W2Re2SeTe7 (Pm) | rev-vdW-DF2 | Re-site bond length averaged over the 8 nearest neighbours 2.753 Å
TiRe7 (P2/m) | r2SCAN | Re-site bond length averaged over the 8 nearest neighbours 2.686 Å